DFT results

We ran PBEsol (partly with r²SCAN force constants) + T-matrix and Boltzmann transport on an Au dopant on a Zn site (AuZn) in wurtzite zinc(II) oxide (P63mc, hexagonal) (charge state -1, off-center Au, phonon-carrier scattering neglected, directionally averaged) (remark: the same calculation in r2SCAN missed its lab check on dopants that give free carriers; the defect's scattering is probably a little low) and found that its κph (T = 300 K, n_def = 1 × 10¹⁷ cm⁻³) is 46.2 W/m-K, its κL at 300 K with 1 × 10¹⁸ defects/cm³ is 45.1 W/m-K, its phonon contribution to the thermal conductivity at 300 K with 1 × 10¹⁹ defects per cm³ is 38.5 W/m-K, its κ_latt(300 K) at a defect concentration of 1×10²⁰ cm⁻³ is 22.7 W/m-K and its kL (300 K, defect conc. 1e21 cm⁻³) is 7.92 W/m-K.

We ran PBEsol (partly with r²SCAN force constants) + T-matrix and Boltzmann transport on a Ca dopant on a Si site (CaSi) in 4H-silicon carbide (polytype 4H, cubic (k) Si site, charge state -2, N_def = 1E20 cm^-3, carrier scattering of phonons omitted) (remark: the same calculation in r2SCAN missed its lab check on dopants that give free carriers; the defect's scattering is probably a little low; from a small supercell, whose images affect the defect strongly) and found that its 300 K lattice thermal conductivity k⊥c is 181 W/m-K and its κL ∥ c at 300 K is 157 W/m-K.

We ran r²SCAN + T-matrix and Boltzmann transport on a Zn dopant on a Ge site (ZnGe) in zinc-blende Ge0.5Si0.5 (F-43m, cubic) (ordered host, 1×10²⁰ defects per cm³ in charge state -2, excluding free-carrier scattering) (remark: this method missed its lab check on dopants that give free carriers; the real, disordered material conducts heat much less well) and found that its 300 K lattice thermal conductivity with phonon MFPs boundary-limited to 20 nm is 9.07 W/m-K, its 300 K lattice thermal conductivity with phonon MFPs boundary-limited to 100 nm is 21.9 W/m-K and its 300 K lattice thermal conductivity with phonon MFPs boundary-limited to 1000 nm is 49.1 W/m-K.

We ran PBEsol (partly with r²SCAN force constants) + T-matrix and Boltzmann transport on an As dopant on an Al site (AsAl) in w-aluminum nitride (charge state -2, off-center As, phonon-carrier scattering neglected, directionally averaged) (remark: the same calculation in r2SCAN missed its lab check on dopants that give free carriers; the defect's scattering is probably a little low; rough, as it's largely extrapolated to long waves; from a small supercell, whose images affect the defect strongly) and found that its kL (300 K, defect conc. 1e21 cm⁻³) is 23.8 W/m-K.